{"compound": "FePdGeSi", "space_group": "P21", "method": "DFT-PBE", "avg. NN distance at the Pd site (13 neighbors) [Å]": 2.730}
{"compound": "CoPdSi2", "space_group": "P21", "method": "DFT-PBEsol", "avg. NN distance at the Pd site (13 neighbors) [Å]": 2.651}